Computed values

Formula; Space group; System; observed; Theory; Remark; Result
FeIr2Sn3; Cmmm; -; -; MACE-MPA-0 (machine-learned potential); -; lowest q = 0 optical phonon frequency ν_opt (minus sign if imaginary) 29.52 1/cm
L12 Fe3Ni; Pm-3m; -0.5% uniaxial strain along [001]; -; MACE-MPA-0 (machine-learned potential); -; atomic volume 11.6 Å³ per atom
columbite titanium dioxide; -; -0.5% uniaxial strain along [001]; unstrained TiO2 (anatase, I41/amd): smallest direct gap = 3.5 eV; r²SCAN; -; calculated direct band gap 3.100 eV
2H-BaMnO3; P63/mmc; spins ferromagnetic; -; WC; doubtful: it includes the strain energy of another functional's geometry; formation energy from the elements -2.29 eV per atom
NbSSe; -; isolated sheet; -; rSCAN; doubtful; work function 6.05 eV
TaNb2CN2; C2/m; at 8 GPa; -; GGA-PBE; -; average DOS within approximately ±0.4 eV of the Fermi level 0.416 states/eV per atom
ordered Zr0.5Ti0.5GeSi; C2; +2% biaxial strain in the (001) plane; -; PET-OMat-S (machine-learned potential); -; "strain energy 9.020 meV atom⁻¹; avg. in-plane stress (+ = tension) 4.220 GPa"
K2TaVO6; Amm2; -2.25% biaxial strain in the (001) plane, other dimensions held; -; GGA-PBEsol; -; avg. in-plane stress (+ = tension) -9.229 GPa
In2AlP2As; P3m1; -; -; GGA-PBE; -; electron effective mass 0.07 mₑ
Ca3VRuO7; I4mm; -; -; PBE+U; -; formation energy from the elements -2.67 eV per atom
cubic barium titanate; Pm-3m; +0.5% uniaxial strain along [110]; -; GGA-PBEsol; -; "strain energy 0.316 meV atom⁻¹; axial stress under uniaxial loading (tensile positive) 1.451 GPa"
ordered Ta1.5Nb0.5CN; P3m1; +2% uniaxial strain along [0001]; -; GGA-PBE; -; mean strain normal to the load axis -0.867 %